Calculated properties

formula  system  functional  remark  result
subsurface interstitial N under the Al/Rh-terminated RhAl(110) surface  the most weakly bound atom of an adsorbed layer of 5.3 N atoms/nm² (4 per cell), with the others left on the surface, most stable site 2.15 to 4.3 Å deep  rev-vdW-DF2  -  N z-coordinate relative to the top atoms of the clean slab (positive towards vacuum) -3.20 angstrom; N–Al nearest-neighbour distance 1.82 angstrom; N–Rh nearest-neighbour distance 2.14 angstrom; distance from N to its nearest N neighbor in the adlayer 4.42 angstrom; atoms-in-molecules (AIM) charge of nitrogen -1.59 e
N/Cu(111)  the most weakly bound atom of an adsorbed layer of 5.9 N atoms/nm² (3 per cell), with the others left on the surface, most stable site  rev-vdW-DF2  this atom moved to a lower site on the surface, so it may no longer be the most weakly bound; metastable, as a structure with two adatoms bonded lies lower  N z-coordinate relative to the top atoms of the clean slab (positive towards vacuum) 0.98 angstrom; N–Cu nearest-neighbour distance 1.84 angstrom; distance from N to its nearest N neighbor in the adlayer 3.69 angstrom; atoms-in-molecules (AIM) charge of nitrogen -0.97 e